Calculated properties

formula; symmetry; case; method; remark; result; observed
MoNiTa2; #123; -; DFT-r2SCAN; "doubtful: differences from other cells or methods may come from unequal k-meshes, smearings or other settings; without LO-TO splitting"; highest zone-center phonon 249 cm-1; -
SrYB2O6; R-3; -; DFT-PBEsol; without LO-TO splitting; highest zone-center phonon 1231 cm-1; -
YRuPO; P4/nmm; -; SevenNet-l3i5 (machine-learned potential); -; "shear modulus (Hill average) 42.93 GPa; Young's modulus (Hill average) 115.4 GPa; elastic constant C11 229.3 GPa; elastic constant C12 122.5 GPa; elastic constant C13 70.33 GPa; elastic constant C33 159.2 GPa"; -
Bi2NaO6Ta; #146; -3% equibiaxial strain in (10-10); DFT-PBEsol; -; static dielectric constant 27; -
chalcopyrite zinc silicon diphosphide; #122; under 2.5 GPa; DFT-r2SCAN; -; static dielectric constant 11; ZnSiP2 (I-42d) at ambient pressure: static permittivity 11.2
Cd2CuPt3; #164; -; DFT-PBEsol; -; lowest optical phonon at the zone centre (negative if imaginary) 37.46 cm⁻¹; -
Ag2CaCl6Pb; #146; -; DFT-r2SCAN; -; electron effective mass 1.31 m_e; -
WC-type niobium mononitride; #187; -; MN12-SX; -; computed band gap 0.0 eV; NbN (δ, cubic, Fm-3m): band gap 0 eV (a metal, no gap)
Cd2S5Se3Zn6; #156; -; DFT-r2SCAN; -; computed smallest direct gap 1.350 eV; -
Hg4S2SeTe; #115; -; DFT-HSE06; -; volume 29 Å³/atom; -
AgCuSb; #216; -4.5% equibiaxial strain in (001); LAK; doubtful; energy relative to the unstrained cell 20.16 meV/atom; -
AsGe4P3; #107; -; SevenNet-0 (machine-learned potential); -; "shear modulus (Hill average) 18.38 GPa; Young's modulus (Hill average) 50.54 GPa; elastic constant C11 153.1 GPa; elastic constant C12 20.66 GPa; elastic constant C13 47.01 GPa; elastic constant C33 82.17 GPa"; -
CdK2S4Si; #121; -; DFT-HSE06; -; computed band gap 4.0 eV; -
Mg3Zr; P-6m2; -; r2SCAN-L; -; volume 22 Å³/atom; -
Ta6Te3S; Amm2; -1% uniaxial strain along [010]; HSE06+D3(BJ); -; computed band gap 0.0 eV; -
HMg2N; #166; -; DFT-PBEsol; -; lowest optical phonon at the zone centre (negative if imaginary) 293.4 cm⁻¹; -